Formula  Symmetry  Method  Result
monoclinic CsPuIrO6  C2/m  r²SCAN+U  total magnetic moment per atom 0.08 μ_B/atom
tetragonal K4TlBr5  I4/m  HSE06  calculated electronic band gap 4.53 eV
rhombohedral TaCo  R-3m  r2SCAN  electronic density of states at the Fermi level N(E_F) 0.85 per eV per atom
Ti4IrZn  P4/mmm  r2SCAN  compression modulus 151 GPa